compound; symmetry; system; theory; remark; initial-state Hf 4f core-level binding energy shift relative to the pristine crystal for an atom 3.0 Å from the defect center [eV]; mean initial-state Hf 4f binding energy shift of 2 atoms at 3.4 Å from the defect centre, relative to the pristine crystal [eV]; initial-state Hf 4f core-level binding energy shift relative to the pristine crystal for an atom 3.7 Å from the defect center [eV]; initial-state Hf 4f core-level binding energy shift relative to the pristine crystal for an atom 3.9 Å from the defect center [eV]
monoclinic hafnia; P2_1/c; copper in an interstitial position paired with a scandium dopant on a hafnium site (Cu_i–Sc_Hf), charge state 0; r2SCAN meta-GGA; such values missed their lab check, which had only other elements; 0.03; 0.06; 0.08; -0.09